Calculated properties

HSE06 predicts that the Al1 Co1 S7 Y3(11-20) surface [P6$_{3}$] (outermost layer Y, subsurface YS, from the bulk band edges) has a surface electron affinity of 2.5 eV.
HSE06 gives the Ag1 Al2 Cu1 O4(0001) surface [P-6m2] (outermost layer half a layer of Ag, subsurface O, from the bulk band edges) a surface electron affinity of 1.2 eV.